{"compound": "AuBaPd₂Sr₃", "space_group": "R3m, no. 160", "method": "DFT (r2SCAN)", "E_f [eV per atom]": -0.5}
{"compound": "AlB2P2As", "system": "(100) film, about 9 Å thick (on the ordered crystal's own axes)", "method": "HISS", "EA [eV]": 5.0}
{"compound": "Au₄Y", "space_group": "C2/m, no. 12", "method": "DFT (r2SCAN)", "shortest interatomic distance [Å]": 2.975}
{"compound": "Co₃NiPd", "space_group": "Cmcm, no. 63", "method": "DFT-PBEsol", "average volume per atom [A^3/atom]": 11}